clean Ru(0001), bis(ethylcyclopentadienyl)ruthenium adsorbed on a full inhibitor layer of acetylacetone (enol) (bound by Hacac → C5H7O2* + ½ H2; 2.5 per nm²), less one molecule per cell,, 1.57 nm² surface unit cell by r2SCAN+rVV10 => shortest distance from the molecule's H to the surface's Ru 2.97 Å, precursor Ru height relative to the top of the undisturbed layer (highest heavy atom) 2.5 Å, sum of the Bader net atomic charges over the adsorbed molecule -0.03 e
bare amorphous HfO2, reaction HfCl4 → HfCl3* + Cl*, 1.19 nm² cell by r2SCAN+rVV10 (remark: not checked against measurements; one patch of a glass that a learned potential made; other bonds change too) => reaction energy from the separated reactants to the adsorbed products -3.98 eV
Ti in place of one Cu atom in the top plane of the Cu(111) surface by RPBE on rescaled rev-vdW-DF2 geometries (remark: the same calculation in rev-vdW-DF2 missed its lab check on pure metals) => E_sub (Ti replacing Cu, solid Ti and Cu as references) 0.51 eV, ΔE_seg (this site minus the equivalent site at 4.1 Å depth) 0.34 eV
dissociation step *RhCl(PF3)2 → *RhCl(PF3) + *PF3 on the (110) facet of RhAl terminated by both Al and Rh by RPBE//rev-vdW-DF2 (remark: this method puts whole depositions too far uphill) => ΔEr (each adsorbed species calculated separately) -0.98 eV
CoSi2(111) without adsorbates, its outer trilayer consisting of one Co plane between two Si planes, C atom (in C2CoNO3; bonded to O and Co; one of 2 alike) of reacted Co(CO)3(NO) (split into C2CoNO3 (on Co and Si) and CO (on Co)), adsorbed at a surface density of 0.91 × 10¹⁴ per cm² by r2SCAN ΔSCF on r2SCAN+rVV10 geometries (remark: not checked against measurements; other products may be lower) => carbon 1s binding energy plus the work function of the adsorbate-free surface, relative to the 1s binding energy of carbon bonded to oxygen and cobalt in Co(CO)3(NO) vapor -2.19 eV, initial-state part of the C 1s shift (relative to C bonded to O and Co in gaseous Co(CO)3(NO), after adding the adsorbate-free surface's work function) 0.41 eV, final-state (screening) part of the C 1s shift (relative to C bonded to O and Co in gaseous Co(CO)3(NO), after adding the adsorbate-free surface's work function) -2.60 eV
reaction RuH(PF3)4* → RuH(PF3)3* + PF3* on Ru/Si-terminated CsCl-type RuSi(110) by harmonic transition-state theory on optB88-vdW//rev-vdW-DF2 (remark: the same calculation in rev-vdW-DF2 missed its lab check on barriers; no saddle was found on the path) => log10 of the rate constant of the forward reaction in s⁻¹ at 200 °C 11.5, log10 of the rate constant of the forward reaction in s⁻¹ at 300 °C 11.9, log10 of the rate constant of the forward reaction in s⁻¹ at 400 °C 12.2, log10 of the reverse reaction rate per site in s⁻¹ at unit coverages and 300 °C -7.9
substrate-free HfO2 film with a thickness of 6 cation layers, cut parallel to the (001) plane of the polar Pca21 crystal, polar axis along c, 1×2 supercell (52 Å²) with 2 OH⁻ adsorbed on the positive surface and 2 H⁺ on the negative surface, 2 Nd substituting for Hf and 1 oxygen vacancy, dopants in the outermost cation layer of the positive polar surface by r2SCAN on r2SCAN+rVV10 geometries (remark: the same calculation in r2SCAN+rVV10 missed its lab check; the doped film is only metastable with the dopants in the middle) => segregation energy from the film's middle (negative if favorable) -0.666 eV per Nd
Mo thermal ALD on Mo(110) (precursor: Mo(C5H5)(CO)2(NO), reactant: NH3), doses: 10 Pa for 2 s then 100 Pa for 10 s, with 5 s purges by a mean-field microkinetic model on RPBE//rev-vdW-DF2 (worse than guessing on published processes) (remark: this model missed its lab check; the model has no sink for the precursor's carbon, so any that stays limits growth; no growth of Mo, with solid C favoured; that may be false, as this functional puts deposition too far uphill) => net per-cycle Mo growth at 100 °C 0.00 atoms/nm², net per-cycle Mo growth at 200 °C 0.00 atoms/nm², net per-cycle Mo growth at 300 °C 0.00 atoms/nm²